compound & space group & case & theory & result \\
\hline
ZnScGaO4 & R3m & at 300 K & DFT (r2SCAN) & a-axis lattice thermal conductivity 17 W/mK; lattice thermal conductivity along [010] 17 W/mK; phonon thermal conductivity parallel to c 9.7 W/mK \\
GaPSe$_{4}$ & I$\bar{4}$ & at T = 600 K & r2SCAN+rVV10 & κ$_{ph}$ 1.7 W/mK; lattice thermal conductivity κ$_{pure}$ of isotopically pure material 1.7 W/mK; lattice thermal conductivity of a polycrystal with 100 nm grains 1.3 W/mK; lattice thermal diffusivity 1.1 mm²/s; isochoric heat capacity per unit volume 1.57 MJ/(m³ K); heat-capacity-weighted anharmonic linewidth (% of frequency) 2.4 \\